HfMo6P4 (P-6m2) | DFT-PBEsol | bulk elastic modulus: 248 GPa
rhombohedral Ni₂Cu₅ (R3̄m) | PET-OMat-S (machine-learned potential) | bulk elastic modulus: 158 GPa
orthorhombic MnNi₅Cu₆ (Immm) | DFT-PBEsol | bulk elastic modulus: 188 GPa
orthorhombic MgCdZnHgSe₄ (Pmm2) | DFT-PBEsol | bulk elastic modulus: 54 GPa
tetragonal Ti₂InSi (P4/mmm) | DFT-r2SCAN | bulk elastic modulus: 120 GPa
Heusler Co₂FeIn | HSEsol | bulk elastic modulus: 73 GPa
orthorhombic Ti₃SnN (Cmcm) | DFT-PBEsol | bulk elastic modulus: 151 GPa
cubic TiCoCuZn (F4̄3m) | DFT-PBEsol | bulk elastic modulus: 170 GPa